{"formula": "gaseous SeO2(OH)2", "case": "name: dihydroxodioxoselenium", "xc": "ωB97M-V//ωB97X-D3(BJ)", "cation relaxation energy (E_relaxed − E_neutral geometry) [eV]": -0.75, "change in anion energy upon geometry optimization from the neutral structure [eV]": -1.66}
{"formula": "gaseous GeCl3(OiPr)", "case": "name: trichloro(isopropoxy)germane", "xc": "ωB97M-V//ωB97X-D3(BJ)", "remark": "the ion is at best metastable", "cation relaxation energy (E_relaxed − E_neutral geometry) [eV]": -0.74}
{"formula": "gaseous B(NMe3)", "case": "name: (trimethylamine)boron", "xc": "ωB97M-V//ωB97X-D3(BJ)", "cation relaxation energy (E_relaxed − E_neutral geometry) [eV]": -0.21}
{"formula": "gaseous SiH2FCl", "case": "name: chlorofluorosilane", "xc": "ωB97M-V//ωB97X-D3(BJ)", "cation relaxation energy (E_relaxed − E_neutral geometry) [eV]": -0.29}
{"formula": "gaseous MoCp(OH)2", "case": "name: (cyclopentadienyl)dihydroxomolybdenum", "xc": "ωB97M-V//ωB97X-D3(BJ)", "remark": "a ground state's spin is unsure", "cation relaxation energy (E_relaxed − E_neutral geometry) [eV]": -0.34, "change in anion energy upon geometry optimization from the neutral structure [eV]": -0.67}
{"formula": "gaseous SiF3(NiPr2)", "case": "name: (diisopropylamino)trifluorosilane", "xc": "ωB97M-V//ωB97X-D3(BJ)", "cation relaxation energy (E_relaxed − E_neutral geometry) [eV]": -0.49}
{"formula": "gaseous Ti(OH)", "case": "name: hydroxotitanium", "xc": "ωB97M-V//ωB97X-D3(BJ)", "remark": "a ground state's spin is unsure", "cation relaxation energy (E_relaxed − E_neutral geometry) [eV]": -0.08, "change in anion energy upon geometry optimization from the neutral structure [eV]": -0.05}
{"formula": "gaseous In(OAc)", "case": "name: (acetato)indium", "xc": "ωB97M-V//ωB97X-D3(BJ)", "cation relaxation energy (E_relaxed − E_neutral geometry) [eV]": -0.20, "change in anion energy upon geometry optimization from the neutral structure [eV]": -0.05}
{"formula": "gaseous NbCl2", "case": "name: niobium dichloride", "xc": "ωB97M-V//ωB97X-D3(BJ)", "cation relaxation energy (E_relaxed − E_neutral geometry) [eV]": -0.21}
{"formula": "gaseous ZnHMe", "case": "name: hydrido(methyl)zinc", "xc": "ωB97M-V//ωB97X-D3(BJ)", "cation relaxation energy (E_relaxed − E_neutral geometry) [eV]": -0.47}
{"formula": "gaseous WClBr2", "case": "name: dibromochlorotungsten", "xc": "ωB97M-V//ωB97X-D3(BJ)", "remark": "a ground state's spin is unsure", "cation relaxation energy (E_relaxed − E_neutral geometry) [eV]": -0.26}
{"formula": "gaseous NiCl2(cod)", "case": "name: dichloro(1,5-cyclooctadiene)nickel", "xc": "ωB97M-V//ωB97X-D3(BJ)", "remark": "spin-contaminated", "energy change of the cation on relaxation from the neutral geometry (with rearrangement) [eV]": -0.86}
{"formula": "gaseous NbMe2", "case": "name: dimethylniobium", "xc": "ωB97M-V//ωB97X-D3(BJ)", "cation relaxation energy (E_relaxed − E_neutral geometry) [eV]": -0.22}
{"formula": "gaseous HSO2", "case": "name: hydridodioxosulfur", "xc": "ωB97M-V//ωB97X-D3(BJ)", "energy change of the cation on relaxation from the neutral geometry (with rearrangement) [eV]": -2.91, "change in anion energy upon geometry optimization from the neutral structure [eV]": -0.54}
{"formula": "gaseous ZnMe(CH2Ph)", "case": "name: (benzyl)(methyl)zinc", "xc": "ωB97M-V//ωB97X-D3(BJ)", "cation relaxation energy (E_relaxed − E_neutral geometry) [eV]": -0.35}
{"formula": "gaseous AlH3(PMe3)", "case": "name: trihydrido(trimethylphosphine)aluminium", "xc": "ωB97M-V//ωB97X-D3(BJ)", "change in cation energy upon optimization from the neutral structure to loosely bound fragments [eV]": -1.81}
{"formula": "gaseous (CH2SiH3)2", "case": "name: 1,4-disilabutane", "xc": "ωB97M-V//ωB97X-D3(BJ)", "cation relaxation energy (E_relaxed − E_neutral geometry) [eV]": -0.97}
{"formula": "gaseous CrO2H2", "case": "name: dihydridodioxochromium", "xc": "ωB97M-V//ωB97X-D3(BJ)", "energy change of the cation on relaxation from the neutral geometry (with rearrangement) [eV]": -4.41, "change in anion energy upon geometry optimization from the neutral structure [eV]": -0.53}
{"formula": "gaseous B(CH2tBu)Cl2", "case": "name: dichloro(neopentyl)borane", "xc": "ωB97M-V//ωB97X-D3(BJ)", "cation relaxation energy (E_relaxed − E_neutral geometry) [eV]": -0.76}
{"formula": "gaseous Sn(tBu)(NMe2)2", "case": "name: (tert-butyl)bis(dimethylamido)tin", "xc": "ωB97M-V//ωB97X-D3(BJ)", "cation relaxation energy (E_relaxed − E_neutral geometry) [eV]": -0.73, "change in anion energy upon geometry optimization from the neutral structure [eV]": -0.57}
{"formula": "gaseous Se(CF3)Cl", "case": "name: chloro(trifluoromethyl)selenium", "xc": "ωB97M-V//ωB97X-D3(BJ)", "cation relaxation energy (E_relaxed − E_neutral geometry) [eV]": -0.24, "change in anion energy upon geometry optimization from the neutral structure [eV]": -1.45}
{"formula": "gaseous GaCl3(NMe3)", "case": "name: trichloro(trimethylamine)gallium", "xc": "ωB97M-V//ωB97X-D3(BJ)", "change in cation energy upon optimization from the neutral structure to loosely bound fragments [eV]": -1.64}
{"formula": "gaseous GeMe(NH2)", "case": "name: amido(methyl)germanium", "xc": "ωB97M-V//ωB97X-D3(BJ)", "cation relaxation energy (E_relaxed − E_neutral geometry) [eV]": -0.39}
{"formula": "gaseous Al(SH)", "case": "name: (sulfanyl)aluminium", "xc": "ωB97M-V//ωB97X-D3(BJ)", "cation relaxation energy (E_relaxed − E_neutral geometry) [eV]": -0.02}